crystal	symmetry	method	compression modulus [GPa]
tetragonal ZnLaSi	I41md, tetragonal	SevenNet-l3i5 (machine-learned potential)	75